Simulation summary

compound & space group & theory & volume [Å³/atom] \\
\hline
MgAu2Bi & P4/mmm & DFT (r2SCAN) & 20.9 \\